First-principles data

Al4PBiSb2 (#160) by TASK -> calculated minimum direct band gap 1.014 eV
InSr2O3F (#129) by HISS -> calculated minimum direct band gap 5.628 eV, hole effective mass (harmonic mean over directions) 0.750 m₀, G_VRH 33.87 GPa, Young's modulus (Voigt–Reuss–Hill average) 91.91 GPa, C11 161.1 GPa, C12 94.75 GPa